DFT results

[r2SCAN+rVV10] silver tetrachloroaurate [C2/c, No. 15]: mh* along b = 1.2 m_e, hole effective mass at 10° from the normal to the ab plane = 1.6 m_e, effective mass of holes at 10° to the a-axis = 3.9 m_e
[r2SCAN shifted to the HSE06 gap] Sr2BiSbO6 [P21/c]: static refractive index n(0) = 2.10, electronic contribution to the dielectric constant = 4.41, real refractive index (589 nm) = 2.17, Δn(λ → ∞) = 0.016, refractive-index anisotropy at 589 nm = 0.017, Abbe number = 20
[r2SCAN+U+rVV10 shifted to the HSE06 gap] Cs2CrBr2Cl2 [Cmce]: refractive index at 589 nm for light polarized along a = 1.76, refractive index along the b axis at 589 nm = 1.85, refractive index at 589 nm for light polarized along c = 1.85
[r²SCAN] YScAgAu [F-43m, No. 216]: average Bader volume of Y = 15.3 Å3, average Bader volume of Sc = 12.4 Å3, average Bader volume of Ag = 26.7 Å3, average Bader volume of Au = 31.6 Å3
[r2SCAN+rVV10] MnCrS₄ [C2/m, No. 12]: Mn 3d electron count per atom (filled states) = 5.3, barycentre of the filled part of the Mn 3d band referenced to the Fermi energy = -3.45 eV, Cr 3d electron count per atom (filled states) = 4.8, barycentre of the filled part of the Cr 3d band referenced to the Fermi energy = -2.30 eV, S 3p electron count per atom (filled states) = 4.5, barycentre of the filled part of the S 3p band referenced to the Fermi energy = -3.06 eV
[r²SCAN] Fr₃Sr₂F₇ [I4/mmm, No. 139]: electric field gradient (EFG) Vzz at strontium nuclei = -0.157 ×10²¹ V/m², (Vxx − Vyy)/Vzz at the Sr site = 0.00, Sr quadrupolar coupling magnitude = 1.16 MHz, highest nuclear quadrupole resonance frequency of strontium = 0.193 MHz
[r2SCAN+U] YbMnF5 [C2/c]: V/N = 15 Å3/atom
[r²SCAN] Y₄ZnGa₃ [Pmm2, No. 25]: magnetic moment per atom = 0.1 Bohr magnetons per atom
[r2SCAN+U] Cs₂LiCoO₄ [Fddd, No. 70]: splitting between the top valence band and the next same-spin band = 0.00 eV
[r²SCAN] Zr₂SiAs₃ [P-4m2, No. 115]: intensity reflection coefficient at 450 nm = 51 %, intensity reflection coefficient at 550 nm = 49 %, intensity reflection coefficient at 633 nm = 49 %, intensity reflection coefficient at 650 nm = 49 %
[r²SCAN] SrPd₃Te [I4mm, No. 107]: plasma energy = 3.40 eV, Fermi-surface rms average of vF = 3.41 ×10⁵ m/s, ρ0λ product = 15.5 ×10⁻¹⁶ Ω m², smallest principal plasma frequency = 3.35 eV, maximum Drude plasma frequency = 3.43 eV, figure of merit ρλ along the optimal transport axis = 15.2 ×10⁻¹⁶ Ω m²
[r²SCAN] NbAl₂ [Cmmm, No. 65]: CIELAB lightness L* = 73, CIELAB a* (+ red, − green) = 3, yellowness (b*) = -1, chroma C* = 3